First-principles data

ωB97X-D3(BJ) run on gaseous IMe⁺, doublet, cation of: 1,3-dimethylimidazol-2-ylidene finished: Hirshfeld (stockholder) charge of each CH3 group = 0.26 e, Hirshfeld net atomic charge on each nitrogen = 0.00 e, Hirshfeld (stockholder) charge of each CH group = 0.14 e, Hirshfeld net atomic charge of the C with no bonded H neighbors = 0.20 e, Hirshfeld spin population of each CH3 fragment = 0.01, Hirshfeld spin on each N = 0.05
ωB97X-D3(BJ) run on gaseous n-C4H10, name: butane finished: Hirshfeld (stockholder) charge of each CH3 group = 0.00 e, Hirshfeld (stockholder) charge of each CH2 group = 0.00 e
ωB97X-D3(BJ) run on gaseous iPr-fmd⁻, singlet, anion of: the neutral radical of the N,N'-diisopropylformamidinato ligand finished: Hirshfeld (stockholder) charge of each CH3 group = -0.07 e, minimum Hirshfeld charge on a single CH group = -0.03 e, most positive CH group charge (Hirshfeld) = 0.01 e, Hirshfeld q_min(N) = -0.36 e, highest Hirshfeld charge on any N atom = -0.32 e